Computed values

Task: estimate the GGA-PBE result for Zr3GeO8 (space group P2/m) (lattice parameters set to Sn3GeO8 values).
Answer: Debye temperature from elastic constants 611.9 K

Q: What does PET-OMat-S (machine-learned potential) give for GaAl5P3As3 (space group Cm)?
A: The Debye temperature from elastic constants is 427.3 K.

Q: What does GGA-PBEsol give for ordered AlAs0.5Sb0.5 (space group P3m1)?
A: The Debye temperature from elastic constants is 315.9 K.

Task: estimate the r²SCAN result for InGaAlAs3 (space group P3m1).
Answer: Debye temperature from elastic constants 319.8 K

Task: estimate the MACE-MPA-0 (machine-learned potential) result for Ge5Si7 (space group Cm).
Answer: Debye temperature from elastic constants 417.9 K

Task: estimate the rVV10+U result for ordered PbZr0.5Ti0.5O3 (space group Pmm2).
Answer: Debye temperature from elastic constants 290.1 K

Q: What does PW91 give for Hg4TeSe2S (space group P-42m)?
A: The Debye temperature from elastic constants is 140.7 K.

Task: estimate the GGA-PBEsol result for B1 chromium nitride (remark: not the ground state).
Answer: Debye temperature from elastic constants 644.1 K

Q: What does GGA-PBEsol give for barium zirconium selenide (space group Pnma)?
A: The Debye temperature from elastic constants is 241.7 K.

Task: estimate the r²SCAN result for BaAlPb (space group P-6m2).
Answer: Debye temperature from elastic constants 204.3 K

Q: What does AM05 give for HfPN3 (space group Amm2)?
A: The Debye temperature from elastic constants is 467.7 K.

Task: estimate the r²SCAN result for InGa2P3 (space group I-4m2).
Answer: Debye temperature from elastic constants 386.0 K

Task: estimate the GGA-PBE result for FeCoF4 (space group Cmmm).
Answer: Debye temperature from elastic constants 396.8 K

Q: What does GGA-PBEsol give for AlBP2 (space group R3m)?
A: The Debye temperature from elastic constants is 687.5 K.

Task: estimate the PET-OMAD-S (machine-learned potential) result for KC (space group Immm).
Answer: Debye temperature from elastic constants 227.1 K

Task: estimate the DFT-LDA result for NiZnSn2 (space group P-3m1).
Answer: Debye temperature from elastic constants 285.9 K

In the lab, GaN (wurtzite, P63mc) shows a Debye temperature of 600 K.
Q: What does GFN1-xTB (tight binding) give for rocksalt gallium nitride?
A: The Debye temperature from elastic constants is 477.4 K.

Task: estimate the GGA-PBE result for ScBiAl2O6 (space group R3).
Answer: Debye temperature from elastic constants 565.4 K

Q: What does r²SCAN give for InAlO3 (space group R3c)?
A: The Debye temperature from elastic constants is 638.7 K.

Task: estimate the GGA-PBE result for Sc4InAlN6 (space group C2/m).
Answer: Debye temperature from elastic constants 744.5 K

Task: estimate the PET-OMat-S+D3(BJ) (machine-learned potential) result for Al7As3PSb3 (space group P1).
Answer: Debye temperature from elastic constants 344.9 K

Q: What does r²SCAN give for L21 Ru2MnSn (remark: not the ground state)?
A: The Debye temperature from elastic constants is 423.0 K.

Q: What does GGA-PBEsol give for MnCoS (space group F-43m)?
A: The Debye temperature from elastic constants is 251.8 K.

Task: estimate the PET-OMAD-S (machine-learned potential) result for InGa2Sb3 (space group Imm2).
Answer: Debye temperature from elastic constants 213.0 K